Within PBEsol ΔSCF on r²SCAN+rVV10 geometries, a surface Rh atom (bonded to 9 Rh, and to Cl and W of the adsorbate; 0.1 Å above the adsorbate-free surface's top heavy atom; one of 2 alike) beside reacted WCl6 (split into Cl5W (on Rh) and Cl (on Rh)) on bare Rh(111) (coverage 1.01 per nm²) (remark: its lab check passed, but had no case like this; other products may be lower) is found to have a core-level Rh 3d5/2 binding energy (from the Fermi level, calibrated to one measured line) of 307.08 eV and a core-level Rh 3d5/2 binding-energy shift (relative to the substrate's own line) of -0.14 eV.